DFT results

CrRuP4 (P2/m) by DFT (r2SCAN) => maximum eigenvalue of the hole effective-mass tensor 2.31 m₀, VB1–VB2 splitting at the VBM 0.35 eV, smallest splitting between the lowest and next conduction bands near the conduction band minimum 0.46 eV, minimum energy spacing between the highest and second-highest valence bands near the band edge 0.13 eV
NaZnP (P4/nmm) by DFT (r2SCAN) => maximum eigenvalue of the hole effective-mass tensor 2.74 m₀, VB1–VB2 splitting at the VBM 0.00 eV, smallest splitting between the lowest and next conduction bands near the conduction band minimum 0.46 eV, minimum energy spacing between the highest and second-highest valence bands near the band edge 0.00 eV, absolute CBM offset between spin channels 0.00 eV, abs(Ev↑ − Ev↓) 0.00 eV
Lu2SnSe4 (Fd-3m) by r2SCAN+rVV10 => maximum eigenvalue of the hole effective-mass tensor 0.60 m₀, VB1–VB2 splitting at the VBM 0.00 eV, smallest splitting between the lowest and next conduction bands near the conduction band minimum 0.00 eV, minimum energy spacing between the highest and second-highest valence bands near the band edge 0.00 eV, mean effective mass m* of the heavier charge carrier 0.68 m₀
BaCu2SnS4 (P3121) by DFT (r2SCAN) => maximum eigenvalue of the hole effective-mass tensor 3.41 m₀, VB1–VB2 splitting at the VBM 0.04 eV, smallest splitting between the lowest and next conduction bands near the conduction band minimum 0.74 eV, minimum energy spacing between the highest and second-highest valence bands near the band edge 0.00 eV, absolute CBM offset between spin channels 0.00 eV, abs(Ev↑ − Ev↓) 0.00 eV
Cd2B2O5 (P-1) by DFT (r2SCAN) => maximum eigenvalue of the hole effective-mass tensor 40.63 m₀, VB1–VB2 splitting at the VBM 0.22 eV, smallest splitting between the lowest and next conduction bands near the conduction band minimum 1.77 eV, minimum energy spacing between the highest and second-highest valence bands near the band edge 0.02 eV, absolute CBM offset between spin channels 0.00 eV, abs(Ev↑ − Ev↓) 0.00 eV
half-Heusler HfRhSb by DFT (r2SCAN) => maximum eigenvalue of the hole effective-mass tensor 0.50 m₀, VB1–VB2 splitting at the VBM 0.00 eV, smallest splitting between the lowest and next conduction bands near the conduction band minimum 0.43 eV, minimum energy spacing between the highest and second-highest valence bands near the band edge 0.00 eV
KGeSb (P63mc) by r2SCAN+rVV10 => maximum eigenvalue of the hole effective-mass tensor 1.37 m₀, VB1–VB2 splitting at the VBM 0.67 eV, smallest splitting between the lowest and next conduction bands near the conduction band minimum 0.46 eV, minimum energy spacing between the highest and second-highest valence bands near the band edge 0.52 eV, mean effective mass m* of the heavier charge carrier 0.34 m₀, contrast between the preferred directions of electrons and holes 24.6
BiNbO4 (I41/a) by DFT (r2SCAN) => maximum eigenvalue of the hole effective-mass tensor 7.77 m₀, VB1–VB2 splitting at the VBM 0.34 eV, smallest splitting between the lowest and next conduction bands near the conduction band minimum 0.22 eV, minimum energy spacing between the highest and second-highest valence bands near the band edge 0.00 eV
alpha-Hg2MoO4 by r2SCAN+rVV10 => maximum eigenvalue of the hole effective-mass tensor 4.22 m₀, VB1–VB2 splitting at the VBM 0.82 eV, smallest splitting between the lowest and next conduction bands near the conduction band minimum 0.44 eV, minimum energy spacing between the highest and second-highest valence bands near the band edge 0.58 eV, absolute CBM offset between spin channels 0.00 eV, abs(Ev↑ − Ev↓) 0.00 eV
CsAgTe (P63/mmc) by r2SCAN+rVV10 => maximum eigenvalue of the hole effective-mass tensor 4.39 m₀, VB1–VB2 splitting at the VBM 0.00 eV, smallest splitting between the lowest and next conduction bands near the conduction band minimum 0.50 eV, minimum energy spacing between the highest and second-highest valence bands near the band edge 0.00 eV
TaSbO4 (C2/c) by DFT (r2SCAN) => maximum eigenvalue of the hole effective-mass tensor 2.42 m₀, VB1–VB2 splitting at the VBM 0.49 eV, smallest splitting between the lowest and next conduction bands near the conduction band minimum 0.27 eV, minimum energy spacing between the highest and second-highest valence bands near the band edge 0.39 eV
SrMg2N2 (P-3m1) by DFT (r2SCAN) => maximum eigenvalue of the hole effective-mass tensor 1.35 m₀, VB1–VB2 splitting at the VBM 0.01 eV, smallest splitting between the lowest and next conduction bands near the conduction band minimum 2.13 eV, minimum energy spacing between the highest and second-highest valence bands near the band edge 0.00 eV, absolute CBM offset between spin channels 0.00 eV, abs(Ev↑ − Ev↓) 0.00 eV
Si4CH3Cl (P3) by a calculation of effective masses (r2SCAN on HSE06+D3's structure, without spin-orbit coupling) => maximum eigenvalue of the hole effective-mass tensor 31.04 m₀, VB1–VB2 splitting at the VBM 0.00 eV, smallest splitting between the lowest and next conduction bands near the conduction band minimum 0.74 eV, minimum energy spacing between the highest and second-highest valence bands near the band edge 0.00 eV
layered LiNbO2 by DFT (r2SCAN) => maximum eigenvalue of the hole effective-mass tensor 2.00 m₀, VB1–VB2 splitting at the VBM 0.44 eV, smallest splitting between the lowest and next conduction bands near the conduction band minimum 0.00 eV, minimum energy spacing between the highest and second-highest valence bands near the band edge 0.18 eV
Rb2AuSb (Cmcm) by r2SCAN+rVV10 => maximum eigenvalue of the hole effective-mass tensor 2.95 m₀, VB1–VB2 splitting at the VBM 0.94 eV, smallest splitting between the lowest and next conduction bands near the conduction band minimum 0.36 eV, minimum energy spacing between the highest and second-highest valence bands near the band edge 0.50 eV
Hg3InSe4Br (P1) by r2SCAN+rVV10 => maximum eigenvalue of the hole effective-mass tensor 1.44 m₀, VB1–VB2 splitting at the VBM 0.57 eV, smallest splitting between the lowest and next conduction bands near the conduction band minimum 2.13 eV, minimum energy spacing between the highest and second-highest valence bands near the band edge 0.49 eV, absolute CBM offset between spin channels 0.00 eV, abs(Ev↑ − Ev↓) 0.00 eV
TlIn3I2Br2 (P21/m) by r2SCAN+rVV10 => maximum eigenvalue of the hole effective-mass tensor 1.08 m₀, VB1–VB2 splitting at the VBM 0.25 eV, smallest splitting between the lowest and next conduction bands near the conduction band minimum 0.43 eV, minimum energy spacing between the highest and second-highest valence bands near the band edge 0.00 eV, mean effective mass m* of the heavier charge carrier 0.32 m₀
Mg2PI (R-3m) by r2SCAN+rVV10 => maximum eigenvalue of the hole effective-mass tensor 3.08 m₀, VB1–VB2 splitting at the VBM 0.12 eV, smallest splitting between the lowest and next conduction bands near the conduction band minimum 0.04 eV, minimum energy spacing between the highest and second-highest valence bands near the band edge 0.03 eV, limited electron density-of-states effective mass 1.80 m₀
chalcopyrite AgFeSe2 (I-42d) by DFT (r2SCAN) => maximum eigenvalue of the hole effective-mass tensor 1.00 m₀, VB1–VB2 splitting at the VBM 0.15 eV, smallest splitting between the lowest and next conduction bands near the conduction band minimum 0.07 eV, minimum energy spacing between the highest and second-highest valence bands near the band edge 0.06 eV
NaCuHfSe2S (Cmcm) by DFT (r2SCAN) => maximum eigenvalue of the hole effective-mass tensor 4.67 m₀, VB1–VB2 splitting at the VBM 0.35 eV, smallest splitting between the lowest and next conduction bands near the conduction band minimum 0.06 eV, minimum energy spacing between the highest and second-highest valence bands near the band edge 0.27 eV, absolute CBM offset between spin channels 0.00 eV, abs(Ev↑ − Ev↓) 0.00 eV
barium monoferrite (BaFe2S4) (I4/m) by r2SCAN+rVV10 => maximum eigenvalue of the hole effective-mass tensor 4.83 m₀, VB1–VB2 splitting at the VBM 0.59 eV, smallest splitting between the lowest and next conduction bands near the conduction band minimum 0.06 eV, minimum energy spacing between the highest and second-highest valence bands near the band edge 0.23 eV
SrBi2O4 (C2/m) by DFT (PBEsol) => maximum eigenvalue of the hole effective-mass tensor 13.85 m₀, hole density-of-states effective mass 3.36 m₀, VB1–VB2 splitting at the VBM 0.37 eV, minimum energy spacing between the highest and second-highest valence bands near the band edge 0.13 eV
ScRhTe (F-43m) by DFT (r2SCAN) => maximum eigenvalue of the hole effective-mass tensor 0.31 m₀, VB1–VB2 splitting at the VBM 0.00 eV, smallest splitting between the lowest and next conduction bands near the conduction band minimum 0.52 eV, minimum energy spacing between the highest and second-highest valence bands near the band edge 0.00 eV, average effective mass of the heavier carrier (r2SCAN) 0.53 m₀, electron–hole directional contrast (r2SCAN) 1.0
cubic antiperovskite Ca3SbN by DFT (r2SCAN) => maximum eigenvalue of the hole effective-mass tensor 0.32 m₀, VB1–VB2 splitting at the VBM 0.00 eV, smallest splitting between the lowest and next conduction bands near the conduction band minimum 0.00 eV, minimum energy spacing between the highest and second-highest valence bands near the band edge 0.00 eV, absolute CBM offset between spin channels 0.00 eV, abs(Ev↑ − Ev↓) 0.00 eV